Calculated properties

monoclinic Rb<sub>2</sub>Y<sub>2</sub>PaSe<sub>6</sub> in C2/m, no. 12
functional: r2SCAN+rVV10
electrons per atom (filled shells, Se 4p): 4.7
band centre from the valence band top (filled shells, Se 4p): -3.07 eV

monoclinic CaBiCoO<sub>5</sub> in P2<sub>1</sub>/c, no. 14
functional: r2SCAN+U
electrons per atom (filled shells, Bi 6s): 1.0
band centre from the valence band top (filled shells, Bi 6s): -8.96 eV
electrons per atom (filled shells, Bi 6p): 1.1
band centre from the valence band top (filled shells, Bi 6p): -4.04 eV
electrons per atom (filled shells, Co 3d): 6.8
band centre from the valence band top (filled shells, Co 3d): -4.33 eV

La6AgN3 in P21/m
functional: r2SCAN+rVV10
electrons per atom (filled shells, N 2p): 3.8
band centre from the Fermi level (filled shells, N 2p): -3.26 eV

La3BiO7 in Cmcm
functional: DFT (r2SCAN)
electrons per atom (filled shells, La 5d): 1.1
band centre from the valence band top (filled shells, La 5d): -1.99 eV
electrons per atom (filled shells, La 4f): 0.2
band centre from the valence band top (filled shells, La 4f): -1.04 eV
electrons per atom (filled shells, Bi 6s): 1.0
band centre from the valence band top (filled shells, Bi 6s): -8.60 eV